formula; symmetry; case; method; remark; result
BaGe; No. 63; uniaxial [001] strain of +2%, laterally clamped; DFT-PBE; doubtful: it includes the strain energy of another functional's geometry; strain energy -5.641 meV atom⁻¹
SnAlTe2; No. 123; -; DFT-PBEsol; -; ΔEf -0.19 eV/atom
Zr2FeB2; P4/mbm; +1.2% shear strain between [001] and [100]; WC; -; calculated band gap 0.00 eV
Cd2SrSb2; No. 164; in the unit cell of BaCd2Sb2; DFT-PBE; doubtful; DOS within ~0.2 eV of EF 0.038 states/eV per atom